{"formula": "monoclinic OsAgCsCl6", "sg": "C2", "xc": "HSE", "computed E_g [eV]": 1.58}
{"formula": "tetragonal AlPt6Sc", "sg": "P4/mmm", "xc": "r²SCAN", "computed E_g [eV]": 0.00}
{"formula": "orthorhombic HgCsPo", "sg": "Immm", "xc": "HSE", "computed E_g [eV]": 0.20}
{"formula": "monoclinic TaCdO3F", "sg": "P2_1/m", "xc": "HSE", "computed E_g [eV]": 5.47}